Q: What does r²SCAN give for a neutral Ge vacancy in Ba2SnGe (space group P21/m) (32-atom cell)?
A: The average DOS within approximately ±0.4 eV of the Fermi level is 0.469 states/eV per atom.

Q: What does MS-PBEl give for a neutral Co self-interstitial in AgCoH6K2 (space group P-3m1) (30-atom cell)?
A: The total spin moment ms of the cell is 3 Bohr magnetons and the maximum site-projected spin moment is 1.598 Bohr magnetons.

Q: What does PET-MAD-S 1.6 (machine-learned potential) give for As3H4K4P (space group P1)?
A: The G_VRH is 5.16 GPa, the E_VRH is 13.46 GPa, the highest Gamma-point phonon wavenumber of the calculated cell is 2121 1/cm, the alloy formation enthalpy from the P1 parent compounds KPH and KAsH is 4.807 meV per atom, the Hill-averaged Poisson ratio is 0.304 and the longitudinal wave velocity of the polycrystalline aggregate is 2.939 km/s.

Q: What does r2SCAN+D3(BJ) give for a sheet of Bi2SSb2Te5 (space group P2/m) (1 layer)?
A: The ΔEf is -0.16 eV atom⁻¹.